Calculated properties

| crystal | symmetry | functional | volume [Å³/atom] |
|---|---|---|---|
| ordered SnS₀.₃₇₅Se₀.₁₂₅Te₀.₅ | R3̄m | PBEsol | 27.4 |